DFT results

At the rVV10 level, Ga2Te4Se (C2/m, #12) (remark: doubtful: the cell and its end members may not have kept one structure) shows an energy of mixing from Ga2Se5 and Ga2Te5 in the C2/m structure of 46.13 meV/atom. According to r2SCAN+D3(BJ), Ga2TeSe4 (C2/m) (remark: doubtful: the cell and its end members may not have kept one structure) has an energy of mixing from Ga2Se5 and Ga2Te5 in the C2/m structure of -70.07 meV/atom.